DFT results

O-site C in sapphire (aluminum oxide) (charge -1, spin 1/2, about C2 symmetry, nucleus: Al with 6 O at 1.86 to 1.96 Å, 4.67 Å from the atom with the most spin, mean of 2 alike) was studied in DFT-HSE06, where its ²⁷Al C_Q equals 1.68 MHz, its EFG asymmetry parameter η equals 0.16, its Voronoi spin population of the atom equals 0.004 electrons, its s-orbital spin population in the atom's PAW sphere equals 0.001 electrons, its p-orbital spin population in the atom's PAW sphere equals 0.002 electrons and its d-orbital spin population in the atom's PAW sphere equals 0.001 electrons.

Within DFT-r2SCAN, interstitial C at the metastable form of the coincidence interface of Si-terminated NiSi2(111) with N-terminated TiN(111) (lowest-energy site, one solute atom per 0.88 nm², 7:12 surface unit cell match, twist angle 10.9°, TiN strain -2.8% and -2.8%) (remark: an idealized interface, with no sites tried inside the TiN; the clean interface may be only metastable) is found to have a distance from the C solute to the nearest N atom of 1.29 Å, a Bader charge of the C solute of -0.12 e and an atomic volume of the C solute (Voronoi) of 10.5 Å3.

Within B3LYP-D4/C-PCM with no outer waters, [Cr(HO2)(OH)(H2O)4]⁺ in aqueous solution (octahedral, quartet, ligand bound by 1 O, protonated at O; ligand, in any protonation state: peroxide) is found to have a maximum harmonic vibrational wavenumber of 3812 cm⁻¹.

Within harmonic transition-state theory on rev-vdW-DF2, the reaction Ru(EtCp)(dmpd)* + H* → Ru(EtCp)* + Hdmpd* on Ru(0001) (Hdmpd: 2,4-dimethyl-1,3-pentadiene, dmpd: 2,4-dimethylpentadienyl) (remark: this method missed its lab check on barriers; an adsorbed state has a lower form, perhaps behind a barrier; the path may rise further; only an estimate, as no saddle converged) is found to have a log10 of the forward rate constant in s⁻¹ at 200 °C, per site at unit coverages of 1.5, a log10 of the forward rate constant in s⁻¹ at 300 °C, per site at unit coverages of 3.3 and a log10 of the forward rate constant in s⁻¹ at 400 °C, per site at unit coverages of 4.6.

Within DFT-r2SCAN, monoclinic (P21/c) ZrO2 with Gd on 12.5% of the cation sites, Ce on 6.25% of the cation sites and compensating vacancies on 3.12% of the O sites (stress-free, one quasi-random Zr26Gd4Ce2O62 cell) is found to have a mean static dielectric constant at fixed strain of 21.1, a lowest principal static κ at fixed strain of 18.7, an intermediate principal clamped static permittivity ε^S of 21.1 and a largest principal static relative permittivity ε^S of 23.3.

Within ωB97M-V//ωB97X-D3(BJ), the gas-phase silylation CuCl + Si2H6 → Cu(SiH3) + SiH3Cl is found to have a κ_Eckart (highest TS, 100 °C) of 1, a κ_Eckart (highest TS, 200 °C) of 1, a κ_Eckart (highest TS, 300 °C) of 1 and a κ_Eckart (highest TS, 400 °C) of 1.

gaseous OsO2 (name: osmium dioxide) was studied in r2SCAN-D4//ωB97X-D3(BJ) (remark: the singlet is spin-contaminated, so the true gap is probably about twice this), where its singlet energy relative to the triplet (without ZPE) equals 0.24 eV.

The reaction O-H* + HfCp2Cl2 → O-Hf(C5H5)2Cl* + HCl (HfCp2Cl2 = dichlorobis(cyclopentadienyl)hafnium) at a full inhibitor layer of bis(dimethylamino)dimethylsilane (bound by SiMe2(NMe2)2 + H* → SiC4H12N* + C2H7N; 1.7 per nm²) on a-HfO2 with an OH site density of 6.7 sites/nm² (in-plane cell area 1.19 nm²) was studied in r2SCAN+rVV10 (remark: not checked against measurements; one patch of a glass that a learned potential made), where its reaction energy between isolated reactants and isolated products equals 1.20 eV.

Within ωB97M-V/SMD//B3LYP-D4 with 12 explicit outer waters, the ligand exchange reaction [Mg(H2O)6]²⁺ + NH3 → [Mg(NH3)(H2O)5]²⁺ + H2O in water (remark: this method missed its lab check; the method's mean absolute error on like measurements is 1.8 log units) is found to have a log10 of the association constant at 25 °C of 2.1 and a standard-state reaction Gibbs free energy (25 °C) of -12.0 kJ/mol.

adsorbed CH3CHCH2 on Rh(211) was studied in RPBE//rev-vdW-DF2 (remark: the same calculation in rev-vdW-DF2 missed its lab check on binding energies), where its free energy of adsorption with harmonic vibrational contributions at 200 °C and 10 Pa equals 0.50 eV, its free energy of adsorption with harmonic vibrational contributions at 300 °C and 10 Pa equals 0.76 eV and its free energy of adsorption with harmonic vibrational contributions at 400 °C and 10 Pa equals 1.01 eV.

Within rev-vdW-DF2//r2SCAN+rVV10, the removal of one surface atom as ZrF4(g) on pristine monoclinic ZrO2(-111) slab after swapping 5.3 O atoms per nm² for 2 F atoms each (1.33 nm² slab cell) (remark: not checked against measurements; an upper bound) is found to have a removal energy at the easiest site found, with any ligands taken from the surface of 3.83 eV.

Within r2SCAN-D4/SMD//B3LYP-D4, water-induced Si–N bond scission in aqueous Si(CH2SiH3)(OH)2-NHSiH3 (a molecular model of SiCN) (direct mechanism in pure water, no adduct, 3 extra explicit H2O) (remark: this method missed its lab check) is found to have a complexation free energy at 25 °C (reactant complex minus separated reactants) of 6.9 kJ/mol, a free-energy barrier from the separated reactants at 25 °C for forming Si–O and breaking Si–N with 3 H transfers of 85.9 kJ/mol and a product-complex free energy at 25 °C, referenced to the free reactants of -27.6 kJ/mol.

the gas-phase reaction SnMe3(NEtMe) → SnMe2(NEtMe) + Me was studied in PBE0-D3(BJ), where its Sn-C bond length to the leaving ligand in the reactant equals 2.152 Å, its cumulative Wiberg-Mayer bond order of the leaving ligand to the remaining fragment equals 0.84, its k_rel (relaxed force constant) of the bond undergoing dissociation equals 206 N/m, its q_Bader(leaving ligand) in the reactant equals -0.39 e and its electronic bond dissociation energy without fragment relaxation equals 318 kJ/mol.

Within HSE06 (partly with r2SCAN force constants) + T-matrix and Boltzmann transport, C-site Ga in 3C-silicon carbide (defect conc. 1E20/cm3, q = +2, 3 unpaired e⁻, excl. free-carrier scattering) (remark: the same calculation in r2SCAN missed its lab check on dopants that give free carriers; the defect's scattering is probably a little low; leaves out scattering by the defect's spin or reorientation; may not be converged in the phonon mesh; from a small supercell, whose images affect the defect strongly) is found to have a lattice thermal conductivity κ_L at 300 K including only the force-constant perturbation of the defect of 272 W/(m·K).

An inhibitor layer of trimethoxy(propyl)silane (bound by Si(nPr)(OMe)3 + H* → SiC5H13O2* + CH4O) on amorphous WO3 surface bearing 4.1 OH groups per square nanometer, a model of the native oxide on W metal (in-plane cell area 1.46 nm²) was studied in rev-vdW-DF2//r2SCAN+rVV10 (remark: r2SCAN+rVV10 missed its lab check on layers' densities and losses; one patch of a glass that a learned potential made), where its full-layer coverage, until sites run out or further molecules gain over 1.0 eV less than the first equals 2.0 molecules per nm².

gaseous AlBr3(OMe2) (name: tribromo(dimethyl ether)aluminium) was studied in ωB97X-D3(BJ), where its zero-point energy equals 2.369 eV.

Within r2SCAN+rVV10, one H2 molecule in hydrogenated amorphous silicon carbonitride (a-SiCN:H, 21 at.% H, Si46N32C26H28 cell) (at the diffusion bottleneck of one model cell, within a ring of 6 silicon, 4 carbon and 2 nitrogen atoms, centred 1.34 Å from the nearest atom of the undistorted glass, with a closest contact of 1.66 Å between H and H) (remark: the glass is a bond-switching model; for the intact gas, which may also react with the glass) is found to have a jump distance of 2.4 Å, a largest net atomic displacement in the glass network on barrier crossing of 0.9 Å, a single-hop migration barrier from the shallower site (coarser settings) of 0.26 eV and an activation energy for that single hop out of the deeper well (coarser computational settings) of 0.69 eV.

gaseous CHBr⁻ (doublet, anion of: bromomethylene) was studied in ωB97X-D3(BJ), where its vibrational wavenumber in the harmonic approximation (mode 1 out of 3, lowest first) equals 419 cm⁻¹, its vibrational wavenumber in the harmonic approximation (mode 2 out of 3, lowest first) equals 1088 cm⁻¹ and its vibrational wavenumber in the harmonic approximation (mode 3 out of 3, lowest first) equals 2830 cm⁻¹.

Within transition-state theory on optB88-vdW//r2SCAN+rVV10, the reaction [C5H7O2]* + Hf(OiPr)4 → OiPr* + [C5H7O2]Hf(OiPr)3 (Hf(OiPr)4 = tetraisopropoxohafnium) at a full inhibitor layer of acetylacetone (enol) (bound by Hacac + NH2* → C5H7O2* + NH3; 3.4 per nm²) on amorphous Si3N4 surface with 4.3 NH2 nm⁻² and 4.3 NH nm⁻² (in-plane cell area 1.16 nm², pressure of the gas 10 Pa) (remark: not checked against measurements; crowded by its periodic images; from a constrained structure, not a true saddle; its edge-sharing tetrahedra may be unusually reactive; one patch of a glass that a learned potential made; the slab has a lower form; with estimated vibrations) is found to have a log10 of the rate constant from the adsorbed state in s⁻¹ at 250 °C of -42.0.

Within B2GP-PLYP-D3(BJ)//ωB97X-D3(BJ), the gas-phase dissociative ionization e⁻ + ZnCl(OAc) → Zn(OAc)⁺ + Cl + 2 e⁻ (remark: not checked against measurements) is found to have a 0 K thermochemical limit for the reaction of 12.34 eV.

Within PBEsol on HSE06 geometries, Co on Ga's site in β-Ga2O3 (C2/m) (charge +1, spin 1/2, on the Ga site with 6 O at a mean 2.00 Å, about Cs symmetry, nucleus: Ga with 4 O at 1.83 to 1.91 Å, 3.4 Å from the atom with the most spin, mean of 2 alike) (remark: the isotropic part lacks core polarization) is found to have a Fermi contact term for ⁶⁹Ga of -0.48 MHz and a Ga-69 dipolar hyperfine constant A_dip (A∥ = A_iso + 2A_dip) of 0.50 MHz.

Within r2SCAN ΔSCF, an O atom (neighbours Ga at 1.88 Å (which has 4 O), In at 2.19 Å (6 O), In at 2.21 Å (5 O), In at 2.43 Å (5 O); 3.59 Å from the defect) at interstitial H (charge -1; as H on metal; nearest metals In at 1.9 Å, In at 2.2 Å, In at 2.5 Å, In at 3.4 Å and In at 3.6 Å) in amorphous mixed oxide of indium, gallium and zinc in the atomic proportions 10:1:1 (remark: not checked against measurements; a learned potential made the glass; usually not the lowest form at this charge; includes a lasting rearrangement of the glass; without the cell's charged background, about 0.2 eV higher per unit of positive charge) is found to have an O 1s binding energy relative to the average for oxygen in the defect-free film of 0.02 eV.

a Si vacancy near the SiO2/Si(111) interface (0.9 Å into the Si from interface 1, at a site bonded to 1 O + 3 Si, Fermi level at the VBM of Si, against Si) was studied in DFT-r2SCAN (remark: one site in one model; not checked against measurements), where its E_f (q = -1) equals 4.00 eV.

adsorbed OC(O)C(O)CC(O)O on Cu(111) was studied in rev-vdW-DF2, where its shortest O-Cu distance (adsorbate O, surface Cu) equals 2.01 Å, its shortest C-Cu distance (adsorbate C, surface Cu) equals 1.97 Å, its max. O-C bond length (adsorbate) equals 1.39 Å and its longest carbon-carbon bond length in the adsorbate equals 1.54 Å.